## low-density amorphous InGaZnO₄ (5.53 g/cm³), O atom (bonded to 1 Ga and 2 Zn; 3.63 Å from the defect) at interstitial H (charge +1; as a hydroxyl; nearest metals In at 2.5 Å, Zn at 2.6 Å, Zn at 2.8 Å, Ga at 2.9 Å and Zn at 3.2 Å)
LAK on r2SCAN geometries results
remark: such values missed their lab check; a learned potential made the glass
¹⁷O QCC (C_Q): 4.94 MHz

## BuPO3H2 adsorbed on amorphous SiO2 with 4.1 OH per nm², associative (non-dissociative) adsorption at 0.69 nm⁻²
RPBE-D3//r2SCAN+rVV10 results
remark: the same calculation in r2SCAN+rVV10 missed its lab check; one small patch, and a learned potential made the glass; the surface is metastable, as it has a lower form
Ead (negative values indicate attraction to the surface): -1.46 eV